When F in an interstitial position in tungsten disilicide (I4/mmm) (under 1 bar each of HF and H2, if no compound forms) is calculated with DFT-r2SCAN (remark: not checked against measurements), the log10 of the equilibrium concentration of dissolved F in atoms per host atom at 100 °C is -80.4, the log10 of the equilibrium concentration of dissolved F in atoms per host atom at 400 °C is -46.5 and the log10 of the equilibrium concentration of dissolved F in atoms per host atom at 800 °C is -30.7. When F in an interstitial position in niobium diboride (P6/mmm) (under 1 bar of F2, if no compound forms) is calculated with PBEsol on rescaled r2SCAN geometries (remark: not checked against measurements; the real crystal is probably full of vacancies, unlike this ideal one), the log10 of the equilibrium concentration of dissolved F in atoms per host atom at 100 °C is -53.0, the log10 of the equilibrium concentration of dissolved F in atoms per host atom at 400 °C is -31.4 and the log10 of the equilibrium concentration of dissolved F in atoms per host atom at 800 °C is -21.3. When F in an interstitial position in cobalt disilicide (Fm-3m) (under 1 bar each of HF and H2, if no compound forms) is calculated with PBEsol on rescaled r2SCAN geometries (remark: not checked against measurements), the log10 of the equilibrium concentration of dissolved F in atoms per host atom at 100 °C is -32.5, the log10 of the equilibrium concentration of dissolved F in atoms per host atom at 400 °C is -19.4 and the log10 of the equilibrium concentration of dissolved F in atoms per host atom at 800 °C is -13.2. When interstitial F in W2C (P-31m) (under 1 bar each of HF and H2, if no compound forms) is calculated with DFT-r2SCAN (remark: not checked against measurements), the log10 of the equilibrium concentration of dissolved F in atoms per host atom at 100 °C is -40.8, the log10 of the equilibrium concentration of dissolved F in atoms per host atom at 400 °C is -24.7 and the log10 of the equilibrium concentration of dissolved F in atoms per host atom at 800 °C is -17.1. When F in an interstitial position in Ta4N5 (tantalum nitride) (I4/m) (under 1 bar each of HF and H2, if no compound forms) is calculated with DFT-r2SCAN (remark: not checked against measurements), the log10 of the equilibrium concentration of dissolved F in atoms per host atom at 100 °C is -42.1, the log10 of the equilibrium concentration of dissolved F in atoms per host atom at 400 °C is -25.5 and the log10 of the equilibrium concentration of dissolved F in atoms per host atom at 800 °C is -17.7. We ran PBEsol on rescaled r2SCAN geometries on F bound to a monovacancy in rhenium (P63/mmc) (vacancies in equilibrium, under 1 bar each of HF and H2, if no compound forms) (remark: not checked against measurements) and found that its log10 of the equilibrium concentration of dissolved F in atoms per host atom at 100 °C is -67.6, its log10 of the equilibrium concentration of dissolved F in atoms per host atom at 400 °C is -39.4 and its log10 of the equilibrium concentration of dissolved F in atoms per host atom at 800 °C is -26.3.